[transition-state theory on HSE06-D3(BJ)//r2SCAN+rVV10] α-cristobalite SiO2(101) surface with 4.9 single silanol groups/nm², reaction O-AlMeCl* + H2O2 → O-AlCl(OMe)* + H2O (oxidant's insertion; following O-H* + AlMe2Cl → O-AlMeCl* + CH4; the grafted Al is bonded to one O and one OH of the surface), 1.63 nm² cell (remark: not checked against measurements; a higher saddle may lie on the way): log10(k/s⁻¹) from the adsorbed state at 300 °C = -1.2, log10(k/s⁻¹) from the adsorbed state at 400 °C = 0.9